At the r2SCAN meta-GGA level, Ba2OI2 (space group Ibam) shows a calculated smallest direct gap of 3.579 eV. According to HSE06 hybrid DFT, rock-salt cesium chloride (space group No. 225) has a calculated smallest direct gap of 6.373 eV. Experimentally, CsCl (CsCl type, Pm-3m) has a band gap of 8.3 eV (mostly low-temperature values).